Simulation summary

We ran LDA on In9Al2GaN12 (P31m) and found that its alloy formation enthalpy from the P3m1 parent compounds In3AlN4 and In3GaN4 is -0.920 meV per atom.